Calculated properties

| Formula | Case | Method | Remark | Result |
|---|---|---|---|---|
| low quartz (SiO2) | Mg atom occupying a Si lattice site paired with a Sn atom occupying a Si lattice site (Mg_Si–Sn_Si), lowest-energy configuration for each charge state | DD-r2SCAN | not checked against measurements | algebraically smallest eigenvalue of Pij, the elastic dipole tensor, in the -2 charge state with EF at the valence-band edge (positive if the crystal expands) 0.1 eV; P2 (principal elastic dipole components ordered P1 ≤ P2 ≤ P3, positive = expansive), q = -2, EF = E_VBM 5.5 eV; highest principal component of the elastic dipole tensor, P_max (charge state -2, Fermi level at the valence band maximum, positive for expansion of the host) 11.8 eV |
| otherwise H-covered Si(001)-2×1 | band of the rock of CH3 bonded to Si (2 modes per cell) at the reacting site after the step SiH3CH3(g) → SiH3* + CH3* (at the two atoms of one dimer (bare Si and bare Ge)), 2.4 nm² cell | rev-vdW-DF2 | not checked against measurements; the product may have lower forms | absolute IR intensity A per cell (E-field perpendicular to the surface) 0.2 km/mol |
| reaction Ru(CH2CHCH2)2(cod)* → Ru(CH2CHCH2)(CH2CHCH)(cod)* + H* on Ru(0001) precovered with 7.5 CO per nm² | 1.59 nm² cell, cod: 1,5-cyclooctadiene | r2SCAN+rVV10//rev-vdW-DF2 | the same calculation in rev-vdW-DF2 missed its lab check on clean surfaces' barriers; any barrier to entering the layer is left out | ETS relative to the gas-phase reactant -1.44 eV |
| amorphous In-Ga-Zn-O (In:Ga:Zn = 10:1:1) | O atom (bonded to 4 In; 3.64 Å from the defect) at an O vacancy holding two H (charge +2; as one H on metal and a hydroxyl; the missing O was bonded to 2 In and 1 Ga; nearest metals Ga at 1.8 Å, In at 2.0 Å, In at 2.3 Å, In at 3.2 Å and In at 3.5 Å) | DFT-r2SCAN | such values missed their lab check; a learned potential made the glass | ¹⁷O NMR quadrupolar coupling parameter C_Q 1.65 MHz; asymmetry parameter η of the electric field gradient tensor 0.55 |
| bare TiN(100) | ordered monolayer of the carboxylic acid C8H8O2 (R-COOH → RCOO* + ½ H2, R = benzyl), 3.2 molecules per nm², 2 per cell | r2SCAN+rVV10 on rev-vdW-DF2 geometries | this kind of calculation missed its lab check; such changes were mostly too negative | work function shift ΔΦ on coating 0.37 eV |
| β-SiC | Ru atom occupying a Si lattice site (Ru_Si), 3C polytype, charge +1, spin 1/2, about D2d symmetry, nucleus: Si with 4 C at 1.88 to 1.90 Å, 3.12 Å from the atom with the most spin, mean of 8 alike | PBEsol on HSE06 geometries | the isotropic part lacks core polarization | isotropic ²⁹Si hyperfine parameter A_iso -7.29 MHz; anisotropic ²⁹Si hyperfine constant b (A∥ = a + 2b) -1.34 MHz |
| lone silver adatom on otherwise adsorbate-free β-Si3N4(0001) | - | HSE06+D3(BJ)//r2SCAN+rVV10 | the same calculation in r2SCAN+rVV10 missed its lab check on metal adatoms; it lies within the top layers, so is no ordinary adatom; the surface is metastable, as it has a lower form | adatom adsorption energy, E_ads = E(slab+atom) − E(slab) − E(atom) -2.288 eV |
| bare α-Al2O3(0001) | reaction SiH(NMe2)3 → SiH(NMe2)2* + NMe2* (dissociative adsorption), 1.37 nm² supercell | transition-state theory on RPBE//r2SCAN+rVV10 | r2SCAN+rVV10 missed its lab check on barriers | log_10 k(100 °C) for barrier crossing by the adsorbed reactant (k in s⁻¹) 5.0; log_10 k(200 °C) for barrier crossing by the adsorbed reactant (k in s⁻¹) 6.6; log_10 k(300 °C) for barrier crossing by the adsorbed reactant (k in s⁻¹) 7.7; log_10 k(400 °C) for barrier crossing by the adsorbed reactant (k in s⁻¹) 8.5 |